[RPBE//rev-vdW-DF2] splitting of surface-bound N2H4 into 2 surface-bound NH2 fragments on the (110) face of molybdenum already carrying 7.1 NH per square nanometer, slab cell with a surface area of 1.12 nm² (remark: the layer has a lower arrangement that the search missed; the search may have missed a lower arrangement of the layer; any barrier to entering the layer is left out): energy of the transition state relative to the gas-phase reactant = 0.13 eV